Relaxed structures from a DFT study of these cases:
- an O vacancy with 2 N in place of 2 O beside it near the interface of amorphous SiO2 on amorphous InGaZnO4
- an O vacancy near the interface of amorphous SiO2 on amorphous InGaZnO4

They can include metastable forms and reference structures, such as a clean host or a free molecule. Learned potentials proposed many of the starting structures, and made any amorphous part.

A periodic cell (Ga20In20N2O147Si35Zn20, charge +5, net moment 1 μB), relaxed in HSE06:
244
Lattice="11 0 0 0 11 0 0 0 26.3236" pbc="T T T"
Si 9.333 10.076 0.11
O 7.671 10.068 0.224
O 4.646 10.332 0.186
O 6.71 1.895 0.342
Zn 8.762 2.121 0.398
O 9.911 0.552 0.516
Zn 0.509 5.778 0.463
O 1.669 7.425 0.545
O 1.951 2.387 0.623
O 4.594 3.687 0.577
Ga 6.223 0.171 0.698
O 1.929 10.307 0.707
In 5.428 5.796 0.936
O 9.614 5.997 1.021
O 6.78 7.426 1.065
O 10.042 9.039 1.14
In 0.811 0.838 1.528
Zn 2.963 3.57 1.897
In 8.71 7.574 1.887
Ga 1.046 8.699 1.87
O 9.137 3.2 1.974
O 1.115 4.712 2.111
O 6.126 10.935 2.496
O 4.435 5.575 2.716
Zn 4.612 9.597 2.687
Ga 10.708 3.667 2.756
O 2.755 8.623 2.829
O 0.045 7.505 3.073
O 0.677 10.304 3.084
O 0.459 2.042 3.197
Zn 7.948 2.469 3.23
O 6.152 2.985 3.282
O 3.613 0.099 3.473
O 3.414 2.984 3.682
Zn 0.953 5.914 3.701
Zn 3.744 7.153 3.684
O 8.252 8.593 3.663
Zn 7.481 10.359 3.793
Ga 5.535 4.616 3.855
In 5.096 1.377 3.99
O 7.058 5.7 3.958
Ga 2.256 10.076 4.072
O 8.618 0.935 4.196
O 5.203 8.391 4.224
O 10.388 4.503 4.443
In 10.682 0.709 4.627
Zn 6.894 7.502 4.782
In 10.05 8.175 4.767
O 2.442 6.264 4.891
Ga 2.645 2.295 5.162
O 6.287 0.076 5.274
In 8.463 4.979 5.294
O 1.73 0.735 5.455
O 4.89 4.821 5.612
O 2.589 9.178 5.65
O 10.589 9.903 5.663
O 7.329 3.292 5.838
O 8.715 6.975 5.893
Zn 5.138 9.505 5.868
O 4.346 2.04 6.002
Zn 10.876 3.615 6.214
Ga 3.136 5.05 6.155
O 0.253 7.09 6.2
In 7.847 1.26 6.294
O 10.052 1.828 6.397
O 1.895 3.626 6.354
Ga 1.97 7.642 6.435
Ga 5.689 3.587 6.826
O 6.264 8.052 6.834
In 2.066 10.569 7.248
O 9.499 4.735 7.265
O 3.189 6.483 7.352
Zn 10.017 10.264 7.408
Ga 10.038 6.562 7.474
O 4.306 10.279 7.507
O 8.16 10.411 7.466
Ga 4.572 1.093 7.641
O 6.226 1.887 7.749
Zn 5.266 6.628 7.703
O 4.034 3.974 8.007
Ga 7.524 8.756 7.976
O 6.507 4.879 8.056
O 1.661 8.675 8.149
O 2.817 1.363 8.321
Zn 10.402 1.787 8.417
O 0.352 0.065 8.456
Ga 2.423 3.166 8.473
Ga 8.15 4.098 8.578
O 8.837 7.524 8.591
O 8.538 2.289 8.718
O 0.49 6.184 8.846
O 0.616 3.273 8.953
O 4.496 7.736 9.24
In 2.387 7.078 9.338
Ga 6.896 1.567 9.541
In 4.821 9.721 9.599
O 5.097 0.76 9.73
O 6.914 9.131 9.713
Zn 5.027 4.253 9.758
Ga 10.947 4.758 9.817
Zn 0.804 9.692 9.897
O 9.102 4.973 9.963
Ga 8.349 6.674 10.224
O 3.067 3.17 10.385
O 6.573 3.237 10.377
O 2.707 10.211 10.467
In 3.188 1.183 10.62
O 3.772 5.766 10.614
O 6.68 6.286 10.785
Ga 5.092 7.059 10.901
O 10.25 10.433 10.918
O 7.556 0.668 11.084
O 1.427 8.05 11.067
In 8.28 9.692 11.21
O 9.282 7.632 11.488
O 0.709 4.981 11.58
Zn 2.706 4.548 11.675
O 9.514 2.528 11.796
O 4.716 8.71 11.767
Ga 10.345 0.895 11.988
In 7.464 2.507 12.142
In 0.324 6.986 12.448
In 2.7 9.184 12.439
O 0.961 1.764 12.522
O 3.58 0.492 12.608
Zn 10.955 3.499 12.594
O 5.502 2.469 13.008
O 7.111 5.095 13.149
O 7.408 8.929 13.206
Zn 8.706 7.567 13.405
Si 4.857 1.037 13.473
O 3.448 4.765 13.472
O 2.359 7.182 13.457
Ga 5.573 8.823 13.451
O 9.624 10.92 13.498
O 5.985 10.92 13.594
O 9.908 5.88 13.73
O 5.057 6.921 13.728
O 1.215 10.183 13.734
N 7.24 5.901 13.936
O 10.435 8.357 13.874
Si 3.582 6.322 14.09
In 1.976 1.081 14.193
Si 10.688 9.882 14.245
Zn 7.765 0.097 14.271
O 8.052 2.187 14.26
O 4.053 9.298 14.487
O 10.498 3.496 14.575
In 4.556 3.543 14.709
O 4.006 1.57 14.791
Si 10.162 5.065 15.085
Si 9.099 2.831 15.288
O 6.105 4.28 15.688
O 3.497 5.891 15.677
O 10.362 10.219 15.798
N 8.729 4.483 15.859
O 1.605 1.383 16.125
Si 7.249 5.211 16.097
O 0.239 5.667 16.074
Si 4.216 9.52 16.096
O 5.413 10.575 16.289
O 9.617 1.76 16.357
O 7.863 10.955 16.396
O 2.87 10.116 16.739
Si 9.476 0.179 16.752
O 4.818 8.172 16.76
O 4.017 3.657 16.941
O 6.974 6.547 16.912
Si 3.56 5.244 17.166
Si 6.459 0.26 17.27
Si 2.334 0.569 17.305
O 6.081 1.843 17.313
Si 0.545 5.577 17.677
O 2.11 5.188 17.818
Si 5.671 7.232 17.752
Si 4.699 2.484 17.935
O 3.607 1.325 17.986
O 4.685 5.98 18.057
O 0.323 7.044 18.285
O 9.765 10.796 18.265
O 10.595 4.497 18.385
O 1.286 0.36 18.493
O 6.554 10.621 18.728
O 6.241 8.036 19.023
Si 10.861 0.583 19.203
O 10.229 2.053 19.164
O 5.112 3.177 19.306
O 2.496 7.966 19.491
Si 10.389 3.549 19.699
Si 0.994 7.402 19.714
Si 6.011 9.499 19.783
O 4.415 9.656 19.961
O 9.092 4.015 20.548
O 3.116 4.281 20.51
O 0.107 8.497 20.469
O 0.699 3.522 20.62
O 1.097 6.058 20.589
O 0.045 0.066 20.699
Si 4.661 3.899 20.686
Si 3.324 8.707 20.677
O 5.431 5.31 20.891
Si 1.69 4.665 21.129
O 6.685 9.694 21.217
Si 0.636 9.729 21.387
O 2.254 9.608 21.5
O 4.047 7.567 21.581
O 4.914 2.922 21.935
Si 8.775 3.962 22.14
Si 5.029 6.37 22.057
O 7.48 3.064 22.445
O 6.415 7.016 22.53
O 1.796 4.758 22.725
Si 6.841 10.358 22.721
O 6.138 0.81 22.786
O 8.524 5.441 22.753
O 8.908 8.045 22.825
O 10.989 9.661 22.845
Si 6.086 2.405 22.93
O 10.112 3.435 22.88
O 8.446 10.6 22.901
O 4.306 5.502 23.244
Si 7.883 6.858 23.159
Si 9.488 9.463 23.369
Si 2.885 5.012 23.876
O 6.25 9.445 23.9
Si 10.519 3.438 24.442
O 5.728 2.851 24.459
O 0.663 2.316 24.686
O 2.933 3.617 24.727
O 2.403 6.265 24.787
O 7.692 6.834 24.783
O 9.642 9.516 24.971
O 2.896 0.844 25.084
O 10.846 4.895 25.113
O 2.897 9.022 25.056
O 9.079 3.153 25.186
Si 2.163 2.304 25.319
In 6.329 8.365 25.578
In 8.702 5.221 25.705
Si 2.844 7.524 25.705
Si 3.099 10.423 25.883
Si 5.881 3.196 26.032
O 4.415 7.253 26.131
O 6.813 4.531 26.27

A periodic cell (Ga20In20N2O147Si35Zn20, charge +5, net moment 1 μB), relaxed in HSE06:
244
Lattice="11 0 0 0 11 0 0 0 26.3236" pbc="T T T"
Si 9.335 10.086 0.096
O 4.732 10.327 0.098
O 7.647 9.985 0.24
O 9.826 0.539 0.432
O 6.748 1.914 0.387
Zn 8.907 2.134 0.389
O 4.682 3.767 0.542
Zn 0.498 5.831 0.501
O 1.627 7.494 0.526
Ga 6.277 0.178 0.691
O 2.17 2.5 0.697
O 2.096 10.403 0.797
In 5.45 5.81 0.897
O 9.605 6.024 1.022
O 6.745 7.437 1.088
O 10.052 9.047 1.153
Ga 0.964 8.783 1.835
Zn 3.072 3.871 1.902
In 8.689 7.602 1.86
O 9.19 3.179 2.026
In 1.885 1.01 2.133
O 1.123 4.748 2.152
O 6.037 10.874 2.485
Zn 4.568 9.473 2.618
O 4.37 5.452 2.684
Ga 10.761 3.627 2.789
O 2.729 8.516 2.841
O 0.031 7.534 3.099
O 0.752 10.322 3.107
Zn 7.916 2.418 3.153
O 3.473 0.015 3.348
O 6.105 2.904 3.288
O 0.579 2.094 3.419
O 3.237 2.637 3.467
Zn 3.699 7.047 3.715
O 8.201 8.563 3.666
Ga 5.564 4.564 3.825
Zn 0.897 5.935 3.753
Zn 7.412 10.315 3.78
O 7.036 5.664 3.937
In 5.022 1.282 3.957
Ga 2.234 9.874 4.141
O 8.56 0.884 4.172
O 5.158 8.316 4.214
O 10.37 4.51 4.459
In 10.634 0.623 4.562
Zn 6.857 7.459 4.778
In 9.985 8.124 4.778
O 2.415 6.188 4.955
Ga 2.523 2.228 5.114
O 6.202 0.01 5.264
In 8.444 4.945 5.285
O 1.718 0.608 5.465
O 4.817 4.685 5.532
O 10.591 9.842 5.641
O 2.64 9.061 5.708
O 7.298 3.27 5.835
O 4.244 1.952 5.911
O 8.641 6.945 5.899
Zn 5.081 9.402 5.891
Zn 10.815 3.551 6.186
Ga 3.131 4.978 6.245
O 0.2 7.051 6.217
In 7.796 1.228 6.254
O 1.833 3.556 6.319
O 10.003 1.754 6.371
Ga 1.931 7.553 6.484
Ga 5.661 3.569 6.804
O 6.194 8 6.892
O 9.437 4.692 7.275
In 2.026 10.502 7.263
O 3.176 6.447 7.412
Zn 9.991 10.268 7.358
O 8.13 10.372 7.397
Ga 4.516 1.026 7.543
Ga 9.994 6.513 7.499
O 4.275 10.208 7.534
O 6.134 1.865 7.708
O 3.94 3.939 7.927
Zn 5.239 6.644 7.912
Ga 7.509 8.728 7.949
O 6.422 4.86 8.049
O 1.617 8.627 8.177
O 2.792 1.301 8.295
Zn 10.33 1.752 8.395
Ga 2.348 3.095 8.433
O 0.304 0.033 8.457
Ga 8.062 4.067 8.589
O 8.785 7.483 8.598
O 8.458 2.249 8.683
O 0.434 6.139 8.843
O 0.546 3.229 8.934
In 2.346 7.019 9.382
Ga 6.818 1.537 9.517
O 4.427 7.661 9.452
In 4.824 9.637 9.627
O 5.085 0.681 9.737
Zn 4.932 4.246 9.742
O 6.931 9.145 9.686
Ga 10.851 4.714 9.794
Zn 0.78 9.666 9.893
O 9.006 4.96 9.963
Ga 8.225 6.663 10.231
O 3.027 3.11 10.31
O 6.523 3.234 10.309
O 2.639 10.186 10.541
In 3.18 1.132 10.574
O 3.653 5.654 10.629
O 6.555 6.28 10.763
O 10.255 10.449 10.938
O 7.535 0.701 11.078
O 1.368 8.014 11.067
In 8.298 9.739 11.135
Ga 4.943 6.911 11.267
O 0.597 4.976 11.54
O 9.174 7.63 11.494
Zn 2.562 4.414 11.628
O 9.512 2.56 11.759
O 4.701 8.812 11.818
Ga 10.363 0.936 11.975
In 7.466 2.573 12.083
In 0.202 6.973 12.404
O 0.965 1.809 12.497
In 2.635 9.116 12.455
O 3.62 0.654 12.601
Zn 10.932 3.519 12.625
O 5.503 2.712 12.974
O 7.195 5.195 13.108
O 4.721 6.511 13.2
O 7.436 9.163 13.207
Ga 5.619 9.359 13.32
Si 4.853 1.294 13.44
Zn 8.655 7.711 13.422
O 9.719 0.039 13.54
O 2.947 4.589 13.539
O 2.143 7.183 13.517
O 6.017 0.198 13.563
O 9.867 5.937 13.781
O 10.404 8.442 13.81
O 1.275 10.209 13.755
N 7.37 5.99 13.89
Si 3.327 6.176 13.942
In 2.01 1.155 14.153
O 8.082 2.255 14.24
Si 10.734 9.934 14.248
Zn 7.851 0.203 14.261
O 4.161 9.239 14.458
O 10.52 3.546 14.585
In 4.498 3.741 14.686
O 4.025 1.742 14.779
Si 10.169 5.106 15.114
Si 9.132 2.855 15.292
O 6.138 4.372 15.604
O 3.604 5.857 15.566
O 10.398 10.209 15.81
N 8.764 4.482 15.916
O 1.628 1.351 16.094
O 0.238 5.729 16.092
Si 4.296 9.523 16.069
Si 7.292 5.205 16.161
O 5.468 10.615 16.21
O 9.663 1.766 16.335
O 7.907 10.983 16.379
O 4.917 8.198 16.746
O 2.944 10.114 16.7
Si 9.521 0.19 16.752
O 4.067 3.703 16.938
O 7.041 6.545 16.972
Si 3.6 5.285 17.12
Si 6.492 0.289 17.232
Si 2.377 0.559 17.273
O 6.12 1.873 17.281
Si 0.571 5.622 17.688
O 2.148 5.265 17.751
Si 5.727 7.257 17.769
O 3.644 1.343 17.936
Si 4.734 2.506 17.911
O 4.707 6.023 18.022
O 0.341 7.079 18.312
O 9.802 10.82 18.267
O 10.664 4.513 18.404
O 1.335 0.347 18.468
O 6.555 10.633 18.681
O 6.273 8.058 19.044
Si 10.918 0.591 19.199
O 10.3 2.069 19.163
O 5.155 3.173 19.293
O 2.52 8.007 19.496
Si 10.452 3.561 19.718
Si 1.03 7.42 19.739
Si 6.038 9.534 19.778
O 4.443 9.688 19.965
O 3.162 4.256 20.503
O 0.143 8.491 20.523
O 0.757 3.52 20.642
O 9.167 4.039 20.578
O 1.164 6.052 20.569
O 0.101 0.069 20.692
Si 4.713 3.899 20.678
Si 3.356 8.736 20.686
O 5.452 5.328 20.858
Si 1.75 4.667 21.138
O 6.737 9.749 21.19
Si 0.67 9.741 21.42
O 2.291 9.625 21.525
O 4.085 7.585 21.568
O 4.999 2.945 21.934
Si 5.07 6.387 22.034
Si 8.852 3.97 22.175
O 7.57 3.044 22.444
O 6.473 7.024 22.458
O 1.862 4.79 22.728
Si 6.875 10.367 22.718
O 6.181 0.823 22.8
O 8.554 5.433 22.819
O 8.956 8.034 22.792
Si 6.164 2.418 22.935
O 10.201 3.467 22.91
O 0.014 9.691 22.873
O 8.478 10.591 22.925
O 4.364 5.537 23.242
Si 7.908 6.876 23.153
Si 9.512 9.443 23.387
O 6.256 9.419 23.848
Si 2.942 5.053 23.887
O 5.823 2.876 24.462
Si 10.588 3.494 24.483
O 3 3.668 24.743
O 0.734 2.397 24.79
O 2.446 6.315 24.779
O 7.672 6.88 24.772
O 9.614 9.407 24.988
O 2.959 0.904 25.108
O 10.898 4.971 25.122
O 2.874 9.076 25.058
O 9.134 3.222 25.197
Si 2.242 2.363 25.387
In 6.316 8.423 25.587
In 8.742 5.282 25.659
Si 2.828 7.578 25.713
Si 3.154 10.467 25.875
Si 5.976 3.223 26.035
O 4.389 7.313 26.186
O 6.901 4.556 26.286

A periodic cell (Ga20In20N2O147Si35Zn20, charge +4, net moment 2 μB), relaxed in HSE06:
244
Lattice="11 0 0 0 11 0 0 0 26.3236" pbc="T T T"
Si 9.348 10.063 0.113
O 4.698 10.312 0.096
O 7.686 10.059 0.215
O 6.719 1.88 0.349
Zn 8.777 2.111 0.421
O 9.93 0.537 0.522
Zn 0.503 5.761 0.501
O 1.665 7.414 0.548
O 1.968 2.377 0.622
O 4.603 3.674 0.566
Ga 6.234 0.152 0.707
O 1.992 10.305 0.717
In 5.424 5.785 0.941
O 9.604 5.99 1.024
O 6.769 7.422 1.056
O 10.041 9.017 1.144
In 0.841 0.812 1.528
Zn 2.968 3.557 1.91
In 8.694 7.565 1.885
Ga 1.06 8.657 1.909
O 9.125 3.19 1.999
O 1.107 4.694 2.141
O 6.118 10.873 2.496
O 4.421 5.539 2.716
Ga 10.699 3.644 2.784
Zn 4.638 9.524 2.764
O 2.764 8.569 2.861
O 0.049 7.467 3.094
O 0.694 10.27 3.07
O 0.447 2.01 3.188
Zn 7.934 2.453 3.257
O 6.129 2.941 3.257
O 3.634 0.029 3.503
O 3.398 2.904 3.67
Zn 3.723 7.091 3.744
O 8.235 8.561 3.665
Ga 5.53 4.573 3.85
Zn 0.939 5.872 3.77
Zn 7.48 10.335 3.813
In 5.083 1.344 4.011
O 7.056 5.651 3.96
Ga 2.249 10.047 4.098
O 8.608 0.909 4.199
O 5.2 8.32 4.287
O 10.378 4.477 4.471
In 10.673 0.695 4.63
Zn 6.891 7.446 4.819
In 10.024 8.135 4.776
O 2.429 6.22 4.96
Ga 2.633 2.278 5.182
O 6.281 0.038 5.29
In 8.442 4.939 5.332
O 1.724 0.7 5.447
O 4.866 4.755 5.584
O 10.577 9.876 5.634
O 2.562 9.137 5.671
O 7.296 3.24 5.811
O 8.665 6.956 5.898
Zn 5.141 9.466 5.917
O 4.331 1.993 6.014
O 0.207 7.07 6.223
In 7.841 1.238 6.323
O 1.875 3.603 6.349
Zn 10.862 3.606 6.281
Ga 3.163 5.021 6.259
O 10.039 1.805 6.391
Ga 1.935 7.608 6.47
Ga 5.665 3.556 6.818
O 6.229 8.04 6.928
O 9.443 4.71 7.292
In 2.065 10.536 7.258
O 3.191 6.505 7.402
Zn 10.034 10.224 7.39
O 8.178 10.383 7.449
Ga 9.994 6.535 7.512
O 4.293 10.231 7.548
Ga 4.561 1.047 7.666
O 6.198 1.867 7.768
Zn 5.222 6.715 7.912
O 3.98 3.989 7.972
O 6.469 4.853 8.037
Ga 7.521 8.759 8.013
O 1.621 8.656 8.171
O 2.799 1.329 8.305
Zn 10.376 1.752 8.419
O 0.341 0.045 8.452
Ga 2.396 3.136 8.481
O 8.792 7.5 8.626
O 8.511 2.235 8.7
Ga 8.067 4.045 8.663
O 0.44 6.167 8.834
O 0.561 3.272 8.883
In 2.343 7.046 9.382
O 4.407 7.707 9.462
Ga 6.862 1.544 9.575
Zn 5.106 4.423 9.719
O 6.931 9.188 9.736
In 4.822 9.669 9.682
O 5.076 0.725 9.752
Ga 10.879 4.734 9.793
Zn 0.791 9.687 9.908
O 9.034 4.98 9.979
O 2.982 3.105 10.337
O 6.625 3.285 10.299
Ga 8.209 6.657 10.255
In 3.141 1.15 10.619
O 3.666 5.669 10.6
O 6.484 6.244 10.615
O 2.653 10.193 10.551
O 10.252 10.478 10.921
O 7.543 0.737 11.145
O 1.365 8.037 11.075
In 8.304 9.75 11.209
Ga 4.934 6.926 11.282
O 0.644 4.989 11.504
O 9.112 7.632 11.531
Zn 2.599 4.438 11.63
O 9.54 2.598 11.748
O 4.718 8.835 11.83
Ga 10.364 0.964 11.971
In 7.505 2.665 12.131
In 0.203 6.988 12.406
O 0.981 1.817 12.475
In 2.644 9.126 12.487
O 3.615 0.629 12.621
Zn 10.943 3.569 12.631
O 5.502 2.705 12.925
O 7.237 5.329 13.228
O 4.674 6.54 13.168
O 7.444 9.182 13.229
Ga 5.627 9.362 13.349
Si 4.844 1.306 13.442
O 9.708 0.04 13.513
O 2.953 4.602 13.542
O 2.127 7.21 13.538
Zn 8.594 7.624 13.486
O 5.994 0.204 13.603
O 10.044 5.832 13.701
O 10.346 8.432 13.815
O 1.249 10.21 13.751
Si 3.309 6.192 13.945
N 7.348 6.121 14.15
Zn 7.844 0.213 14.248
In 1.991 1.181 14.154
O 8.087 2.248 14.238
Si 10.705 9.925 14.233
O 4.151 9.226 14.465
O 10.568 3.46 14.604
In 4.585 3.798 14.632
O 4.007 1.81 14.753
Si 10.231 5.049 15.074
Si 9.121 2.872 15.304
O 3.621 5.878 15.563
O 6.176 4.308 15.67
N 8.793 4.507 15.848
O 10.372 10.218 15.793
Si 7.319 5.344 15.862
O 1.608 1.335 16.095
O 0.301 5.675 16.064
Si 4.279 9.508 16.078
O 5.436 10.614 16.222
O 9.612 1.766 16.36
O 7.884 10.956 16.38
Si 9.493 0.186 16.744
O 2.921 10.098 16.699
O 4.894 8.198 16.772
O 4.053 3.696 16.927
O 7.047 6.586 16.858
Si 3.631 5.284 17.11
Si 6.476 0.275 17.234
Si 2.372 0.55 17.266
O 6.116 1.855 17.296
Si 0.599 5.592 17.657
Si 5.778 7.23 17.714
O 2.184 5.287 17.767
O 3.637 1.338 17.921
Si 4.727 2.508 17.885
O 4.75 6.007 18.008
O 0.325 7.042 18.292
O 9.798 10.796 18.254
O 10.702 4.479 18.387
O 1.338 0.331 18.472
O 6.549 10.612 18.685
O 6.312 8.025 19.015
Si 10.913 0.568 19.179
O 10.293 2.044 19.155
O 5.12 3.153 19.291
O 2.507 7.954 19.487
Si 10.447 3.539 19.692
Si 1.008 7.388 19.715
Si 6.046 9.485 19.754
O 4.448 9.622 19.95
O 9.145 4.006 20.54
O 3.143 4.28 20.51
O 0.128 8.479 20.485
O 0.734 3.5 20.646
O 1.116 6.042 20.586
O 0.094 0.052 20.679
Si 4.687 3.88 20.667
Si 3.35 8.685 20.666
O 5.459 5.289 20.886
Si 1.719 4.657 21.132
O 6.722 9.709 21.187
Si 0.669 9.718 21.383
O 2.288 9.59 21.497
O 4.064 7.54 21.573
O 4.94 2.91 21.926
Si 5.054 6.35 22.047
Si 8.806 3.962 22.128
O 7.507 3.065 22.429
O 6.44 7.007 22.508
O 1.823 4.76 22.727
O 8.547 5.44 22.744
Si 6.872 10.351 22.699
O 6.172 0.805 22.784
O 8.936 8.038 22.832
O 0.017 9.664 22.841
Si 6.116 2.401 22.921
O 10.128 3.434 22.892
O 8.477 10.594 22.89
O 4.335 5.494 23.248
Si 7.901 6.855 23.155
Si 9.517 9.46 23.369
Si 2.911 5.006 23.878
O 6.285 9.42 23.865
O 5.762 2.846 24.453
Si 10.53 3.433 24.455
O 0.678 2.313 24.69
O 2.953 3.607 24.722
O 2.418 6.253 24.789
O 7.693 6.827 24.777
O 2.893 9.009 25.047
O 9.671 9.518 24.97
O 2.909 0.838 25.071
O 10.853 4.889 25.13
O 9.093 3.14 25.201
Si 2.18 2.297 25.319
In 6.314 8.375 25.572
In 8.704 5.215 25.701
Si 2.842 7.516 25.709
Si 3.127 10.414 25.865
Si 5.897 3.184 26.033
O 4.412 7.248 26.137
O 6.822 4.522 26.278

A periodic cell (Ga20In20N2O147Si35Zn20, charge +3, net moment 1 μB), relaxed in HSE06:
244
Lattice="11 0 0 0 11 0 0 0 26.3236" pbc="T T T"
Si 9.361 10.091 0.058
O 7.677 9.968 0.233
O 9.841 0.55 0.371
O 6.777 1.896 0.393
Zn 8.918 2.143 0.459
O 4.715 3.736 0.527
Zn 0.508 5.823 0.534
O 1.649 7.49 0.521
Ga 6.31 0.159 0.709
O 2.209 2.491 0.723
O 2.193 10.419 0.824
In 5.474 5.778 0.883
O 9.608 6.044 0.979
O 6.736 7.43 1.069
O 10.099 9.056 1.099
In 8.698 7.635 1.789
Zn 3.067 3.875 1.942
Ga 0.996 8.773 1.852
O 9.165 3.23 2.057
In 1.923 1.009 2.187
O 1.119 4.752 2.168
O 6.042 10.833 2.488
O 4.376 5.419 2.663
Zn 4.618 9.44 2.726
Ga 10.76 3.631 2.819
O 2.784 8.497 2.847
O 0.046 7.538 3.067
O 0.78 10.295 3.117
Zn 7.91 2.47 3.216
O 6.07 2.861 3.279
O 0.524 2.059 3.366
O 3.505 10.987 3.399
O 3.196 2.598 3.475
O 8.211 8.614 3.56
Zn 3.72 7.011 3.73
Ga 5.57 4.532 3.826
O 7.054 5.609 3.849
Zn 0.875 5.944 3.812
Zn 7.45 10.358 3.807
In 5.039 1.246 4.028
O 8.563 0.93 4.196
Ga 2.249 9.849 4.152
O 5.186 8.266 4.301
O 10.399 4.539 4.476
In 10.639 0.686 4.66
Zn 6.904 7.434 4.66
In 9.967 8.185 4.719
O 2.445 6.18 4.932
Ga 2.552 2.242 5.167
In 8.463 4.984 5.284
O 6.235 10.973 5.294
O 1.7 0.638 5.48
O 4.821 4.664 5.524
O 2.619 9.068 5.728
O 10.465 9.893 5.66
O 7.311 3.31 5.803
O 8.555 6.997 5.751
O 4.248 1.921 5.929
Zn 5.145 9.353 6.003
O 0.173 7.049 6.095
In 7.838 1.294 6.293
O 10.018 1.93 6.345
O 1.882 3.595 6.335
Zn 10.859 3.692 6.294
Ga 3.173 5.043 6.283
Ga 1.879 7.568 6.488
Ga 5.703 3.65 6.848
O 6.252 8.1 7.131
O 9.438 4.88 7.31
In 2.023 10.537 7.284
O 2.957 6.423 7.459
Ga 10.036 6.709 7.516
Zn 10.025 9.917 7.517
Ga 4.54 1.075 7.613
O 4.26 10.255 7.552
O 8.178 10.677 7.562
O 6.147 1.96 7.733
O 3.991 3.958 7.956
O 6.533 4.94 7.992
Ga 7.572 8.993 8.003
O 9.248 8.209 8.247
O 1.531 8.669 8.151
O 2.776 1.35 8.286
Zn 10.288 1.71 8.334
O 0.281 0.055 8.44
Ga 2.335 3.145 8.39
Zn 5.748 6.734 8.44
Ga 8.11 4.173 8.589
O 8.48 2.373 8.727
O 0.509 3.308 8.804
O 0.364 6.241 8.834
In 2.288 7.069 9.38
O 4.335 7.721 9.495
Ga 6.849 1.637 9.565
In 4.798 9.685 9.638
O 5.064 0.755 9.716
Ga 10.835 4.77 9.732
O 6.9 9.228 9.729
Zn 4.801 4.195 9.832
Zn 0.714 9.716 9.906
O 8.98 5.013 10.028
O 2.977 3.139 10.296
O 6.479 3.332 10.355
O 6.359 6.373 10.504
O 2.612 10.21 10.492
In 3.125 1.159 10.555
O 3.559 5.676 10.639
O 10.196 10.513 10.961
O 7.511 0.796 11.134
Ga 8.024 6.146 11.134
O 1.297 8.087 11.083
In 8.259 9.777 11.159
Ga 4.797 6.939 11.312
O 0.6 5.017 11.409
Zn 2.467 4.425 11.635
O 9.068 7.555 11.645
O 9.425 2.653 11.825
O 4.655 8.857 11.832
Ga 10.269 1.026 11.997
In 7.387 2.703 12.197
In 0.159 7.008 12.418
O 0.887 1.905 12.455
In 2.583 9.202 12.461
O 3.501 0.628 12.581
Zn 10.798 3.701 12.649
O 5.357 2.715 12.884
O 7.607 5.29 12.895
O 4.656 6.517 13.183
O 7.387 9.317 13.203
Ga 5.554 9.43 13.327
Si 4.706 1.321 13.416
O 9.677 0.046 13.541
O 2.862 4.638 13.536
O 2.114 7.264 13.519
O 5.884 0.258 13.601
Zn 8.505 7.798 13.607
O 10.368 5.556 13.668
O 1.199 10.245 13.759
N 7.617 6.111 13.942
Si 3.259 6.217 13.94
O 10.314 8.416 13.893
Zn 7.775 0.2 14.223
In 1.835 1.27 14.153
O 8.012 2.19 14.289
Si 10.67 9.936 14.258
O 4.085 9.257 14.446
In 4.503 3.817 14.587
O 3.863 1.839 14.716
O 10.57 3.263 14.712
Si 10.315 4.885 15.11
Si 9.057 2.813 15.349
O 6.188 4.319 15.43
Si 7.335 5.369 15.564
O 3.57 5.89 15.557
N 8.785 4.484 15.788
O 10.355 10.228 15.822
O 1.531 1.344 16.113
O 0.353 5.535 16.116
Si 4.217 9.522 16.057
O 5.38 10.622 16.205
O 7.844 10.869 16.375
O 9.476 1.742 16.477
O 7.009 6.624 16.575
O 4.834 8.202 16.724
O 2.87 10.111 16.704
Si 9.437 0.149 16.78
O 4.105 3.711 16.885
Si 3.66 5.29 17.096
Si 6.445 0.261 17.202
O 6.107 1.846 17.243
Si 2.325 0.566 17.263
Si 5.821 7.231 17.56
Si 0.643 5.498 17.705
Si 4.729 2.502 17.847
O 2.244 5.256 17.822
O 3.606 1.363 17.883
O 4.825 6.002 17.939
O 0.323 6.949 18.318
O 9.77 10.748 18.286
O 10.769 4.372 18.436
O 1.311 0.355 18.489
O 6.515 10.633 18.666
O 6.397 8.026 18.854
Si 10.883 0.522 19.213
O 10.228 1.984 19.271
O 5.132 3.119 19.263
O 2.514 7.871 19.481
Si 1.02 7.302 19.732
Si 6.074 9.433 19.676
Si 10.476 3.481 19.766
O 4.473 9.521 19.881
O 3.174 4.192 20.541
O 0.153 8.392 20.514
O 9.22 4.043 20.626
O 1.14 5.949 20.59
Si 3.375 8.617 20.634
O 0.781 3.404 20.697
Si 4.728 3.826 20.657
O 0.1 10.963 20.692
O 5.472 5.249 20.852
O 6.747 9.648 21.112
Si 1.756 4.579 21.165
Si 0.7 9.642 21.394
O 2.323 9.536 21.467
O 4.095 7.494 21.557
O 5.038 2.87 21.911
Si 5.092 6.308 22.021
Si 8.884 3.93 22.213
O 6.499 6.947 22.43
O 7.607 2.987 22.451
Si 6.916 10.287 22.628
O 6.233 0.749 22.738
O 1.873 4.74 22.751
O 8.989 7.958 22.781
O 8.525 10.514 22.803
Si 6.198 2.342 22.914
O 10.229 3.423 22.949
O 8.562 5.37 22.909
O 0.064 9.586 22.859
O 4.39 5.48 23.247
Si 7.913 6.836 23.169
Si 9.543 9.384 23.343
O 6.329 9.344 23.777
Si 2.957 5.036 23.896
O 5.845 2.782 24.447
Si 10.624 3.464 24.52
O 2.461 6.327 24.745
O 0.774 2.371 24.818
O 3.022 3.669 24.775
O 7.668 6.883 24.781
O 9.61 9.414 24.942
O 3.007 0.907 25.114
O 10.939 4.946 25.139
O 2.894 9.078 25.062
O 9.173 3.198 25.236
Si 2.28 2.356 25.42
In 8.762 5.266 25.63
In 6.293 8.438 25.577
Si 2.843 7.573 25.704
Si 3.21 10.467 25.877
Si 5.999 3.186 26.013
O 6.913 4.535 26.219
O 4.402 7.287 26.164
O 4.817 10.307 26.32
